DFT results

Formula & Case & Method & Remark & ε∞ (mean) \\
\hline
monoclinic (P21/c) HfO2 with Ba on 9.38% of the cation sites and compensating vacancies on 4.69% of the O sites & stress-free, one quasi-random Hf29Ba3O61 cell & r²SCAN+rVV10 & not checked against measurements & 4.52 \\
polar orthorhombic (Pca21) ZrO2 with Se on 6.25% of the anion sites & Zr32O60Se4 supercell, zero stress & hybrid DFT (HSE06) & not checked against measurements & 5.21 \\
P42/nmc HfO2 containing 3.12% uncompensated V_O per O site & Hf32O62 supercell, zero stress & hybrid DFT (HSE06) & not checked against measurements & 4.77 \\
monoclinic Hf0.5Zr0.5O2, space group P21/c, with Ce substituted on 12.5% of the cation sublattice & cell and ions relaxed to zero stress, single Hf14Zr14Ce4O64 SQS cell & DFT (r2SCAN) & not checked against measurements & 4.93 \\
polar orthorhombic (Pca21) HfO2 with Y on 12.5% of the cation sites and F on 6.25% of the anion sites & cell and ions relaxed to zero stress, single Hf28Y4O60F4 SQS cell & hybrid DFT (HSE06) & not checked against measurements & 4.23 \\
tetragonal (P42/nmc) HfO2 with Ce on 6.25% of the cation sites, with the dopants filling adjacent cation planes in turn, normal to the polar phase's b axis & stress-free, Hf30Ce2O64 cell & r²SCAN+rVV10 & not checked against measurements & 4.91 \\
Y,Ga-codoped polar orthorhombic (Pca2_1) Hf0.5Zr0.5O2 with Y on 6.25% and Ga on 6.25% of the cation sites and compensating vacancies on 3.12% of the O sites & cell and ions relaxed to zero stress, single Hf14Zr14Y2Ga2O62 SQS cell & DFT (LDA) & not checked against measurements & 5.16 \\
polar Pca2₁ phase of ZrO2 with 6.25 cat.% Be and compensating vacancies on 3.12% of O sites & cell and ions relaxed to zero stress, single Zr30Be2O62 SQS cell & r²SCAN+rVV10 & not checked against measurements & 4.86 \\
polar orthorhombic (Pca21) Hf0.5Zr0.5O2 with Mo on 12.5% of the cation sites and compensating vacancies on 6.25% of the cation sites & stress-free, one quasi-random Zr14Hf12Mo4O64 cell & DFT-PBEsol & not checked against measurements & 5.56 \\
polar Pca2₁ phase of HfO2 with 3.12 cat.% Ca and compensating vacancies on 1.56% of O sites & cell and ions relaxed to zero stress, single Hf31CaO63 SQS cell & r²SCAN+rVV10 & not checked against measurements & 4.67 \\
polar orthorhombic (Pca21) Hf0.5Zr0.5O2 with Te on 6.25% of the cation sites & cell and ions relaxed to zero stress, single Hf15Zr15Te2O64 SQS cell & r²SCAN+rVV10 & not checked against measurements & 5.03 \\
monoclinic (P21/c) HfO2 with Si on 9.38% of the cation sites & stress-free, one quasi-random Hf29Si3O64 cell & DFT-PBEsol & not checked against measurements & 4.83 \\
monoclinic (P21/c) ZrO2 with V on 12.5% of the cation sites and N on 6.25% of the anion sites & stress-free, one quasi-random Zr28V4O60N4 cell & hybrid DFT (HSE06) & not checked against measurements & 4.76 \\
Al,Sc-codoped polar orthorhombic (Pca2_1) HfO2 with Al on 6.25% and Sc on 6.25% of the cation sites and compensating vacancies on 3.12% of the O sites & cell and ions relaxed to zero stress, single Hf28Al2Sc2O62 SQS cell & DFT (r2SCAN) & not checked against measurements & 4.57 \\
polar orthorhombic (Pca21) Hf0.5Zr0.5O2 with La on 12.5% of the cation sites and W on 6.25% of the cation sites & stress-free, one quasi-random Hf13Zr13La4W2O64 cell & DFT-PBEsol & not checked against measurements & 5.39 \\
tetragonal (P42/nmc) Hf0.5Zr0.5O2 with Ga on 3.12% of the cation sites and Ta on 3.12% of the cation sites & stress-free, one quasi-random Hf15Zr15GaTaO64 cell & r²SCAN+rVV10 & not checked against measurements & 4.92 \\
monoclinic (P21/c) ZrO2 with La on 6.25% of the cation sites and H on 3.12% of the anion sites & stress-free, one quasi-random Zr30La2O62H2 cell & r²SCAN+rVV10 & not checked against measurements & 4.90 \\
Gd,Ce-codoped m-Hf0.5Zr0.5O2 (P21/c), 6.25% Gd and 3.12% Ce per cation site, compensating V_O on 1.56% of O sites & cell and ions relaxed to zero stress, single Zr15Hf14Gd2CeO63 SQS cell & DFT (LDA) & not checked against measurements & 5.14 \\
polar orthorhombic (Pca21) ZrO2 with Yb on 12.5% of the cation sites and compensating vacancies on 3.12% of the O sites & stress-free, one quasi-random Zr28Yb4O62 cell & DFT (r2SCAN) & not checked against measurements & 4.86 \\
Sr-Mo co-doped m-ZrO2 (P21/c), 6.25 cat% Sr and 6.25 cat% Mo & cell and ions relaxed to zero stress, single Zr28Sr2Mo2O64 SQS cell & DFT (r2SCAN) & not checked against measurements & 4.91 \\
tetragonal P42/nmc Hf0.5Zr0.5O2 with Be substituting 3.12% of the cation sites and charge-compensating vacancies on 1.56% of the O sites & in-plane cell vectors of the polar phase's (001) plane scaled by 0% biaxial strain, own orientation of lowest energy, one special quasi-random Zr16Hf15BeO63 cell & DFT (r2SCAN) & not checked against measurements; the tetragonal cell is distorted, and is tetragonal only on average & 4.79 \\
polar orthorhombic (Pca21) HfO2 with Sn on 6.25% of the cation sites & cell and ions relaxed to zero stress, single Hf30Sn2O64 SQS cell & DFT (r2SCAN) & not checked against measurements & 4.70 \\
tetragonal P42/nmc ZrO2 co-doped with Gd on 6.25% of cation sites and F on 3.12% of anion sites & cell and ions relaxed to zero stress, single Zr30Gd2O62F2 SQS cell & DFT (r2SCAN) & not checked against measurements & 4.95 \\
polar orthorhombic (Pca21) HfO2 with Ce on 12.5% of the cation sites, with the dopants filling adjacent cation planes in turn, normal to the polar phase's c axis & stress-free, Hf28Ce4O64 cell & DFT (LDA) & not checked against measurements & 5.51 \\
tetragonal (P42/nmc) Hf0.5Zr0.5O2 with Ni on 6.25% of the cation sites and compensating vacancies on 3.12% of the O sites & stress-free, one quasi-random Hf15Zr15Ni2O62 cell & DFT (r2SCAN) & not checked against measurements; the tetragonal cell is distorted, and is tetragonal only on average & 4.86 \\
tetragonal (P42/nmc) ZrO2 with Mg on 3.12% of the cation sites and compensating vacancies on 1.56% of the O sites & clamped to the polar phase's (111) plane at +1% biaxial strain, in its own lowest orientation, one quasi-random Zr31MgO63 cell & DFT (r2SCAN) & not checked against measurements & 4.97 \\
In-Nb co-doped m-HfO2 (P21/c), 6.25 cat% In and 6.25 cat% Nb & cell and ions relaxed to zero stress, single Hf28In2Nb2O64 SQS cell & DFT (r2SCAN) & not checked against measurements & 4.65 \\
monoclinic (P21/c) ZrO2 with La on 12.5% of the cation sites and compensating vacancies on 3.12% of the O sites, with the dopants clustered on neighbouring sites & Zr28La4O62 supercell, zero stress & r²SCAN+rVV10 & not checked against measurements; a more distorted form of the stress-free monoclinic phase is lower & 4.78 \\
tetragonal P42/nmc HfO2 with Ba substituting 3.12% of the cation sites and charge-compensating vacancies on 1.56% of the O sites & in-plane cell vectors of the polar phase's (111) plane scaled by -2% biaxial strain, own orientation of lowest energy, one special quasi-random Hf31BaO63 cell & DFT-PBEsol & not checked against measurements; the tetragonal cell is distorted, and is tetragonal only on average & 5.12 \\
tetragonal (P42/nmc) HfO2 co-doped with La on 12.5% and Ce on 6.25% of the cation sites, with compensating vacancies on 3.12% of the O sites & cell and ions relaxed to zero stress, single Hf26La4Ce2O62 SQS cell & r²SCAN+rVV10 & not checked against measurements; the tetragonal cell is distorted, and is tetragonal only on average; the cell is held, and may deform if free & 4.85 \\
monoclinic ZrO2, space group P21/c, with Ti substituted on 18.8% of the cation sublattice & cell and ions relaxed to zero stress, single Zr26Ti6O64 SQS cell & DFT (LDA) & not checked against measurements & 5.66 \\
tetragonal P42/nmc Hf0.5Zr0.5O2 with Ba substituting 3.12% of the cation sites and charge-compensating vacancies on 1.56% of the O sites & in-plane cell vectors of the polar phase's (001) plane scaled by +3% biaxial strain, own orientation of lowest energy, one special quasi-random Zr16Hf15BaO63 cell & DFT (r2SCAN) & not checked against measurements; the tetragonal cell is distorted, and is tetragonal only on average & 4.72 \\